Heusler Pd2ZrAl (space group Fm-3m); r²SCAN; net magnetic moment μ: 0.00 μ_B/atom